Within r2SCAN, the intermetallic Co5Ga3(1 1 0) surface (Cmmm, #65) is found to have a surface energy σ of 1.91 J m⁻².